Computed values

Within LDA on r2SCAN+rVV10 geometries, a shorted metal-ferroelectric-metal structure of Pca2_1 Hf0.5Zr0.5O2(001) with Mo(110) as top and bottom electrodes (bcc molybdenum constrained to the film's in-plane cell, ordered alloy 8 cationic layers thick, one domain, sharp interfaces, 1/6 surplus oxygen per outer-layer cation on the top-electrode side, polarization defined against cubic fluorite and pointing away from that side) (remark: not checked against measurements) is found to have a shift in the top-electrode electron injection barrier, referenced to the stoichiometric interface of -0.15 eV.

a shorted metal-ferroelectric-metal structure of Pca2_1 Hf0.5Zr0.5O2(111) with Ru(0001) as top and bottom electrodes (6 cation planes thick, ordered alloy, hcp Ru strained to fit the film, abrupt single-domain model, polarization counted from cubic fluorite, with 1/2 O removed and 1/2 F added for each outermost cation at its top interface, polarized toward the top interface) was studied in LDA on r2SCAN+rVV10 geometries (remark: not checked against measurements), where its shift in the top-electrode electron injection barrier, referenced to the stoichiometric interface equals -0.13 eV.

Within PBEsol on r2SCAN+rVV10 geometries, a shorted metal-ferroelectric-metal structure of Pca2_1 Hf0.5Zr0.5O2(001) with W(110) as top and bottom electrodes (bcc tungsten constrained to the film's in-plane cell, ordered alloy 8 cationic layers thick, one domain, sharp interfaces, 1/2 surplus oxygen per outer-layer cation on the top-electrode side, polarization defined against cubic fluorite and pointing away from that side) (remark: not checked against measurements) is found to have a shift in the top-electrode electron injection barrier, referenced to the stoichiometric interface of 0.05 eV.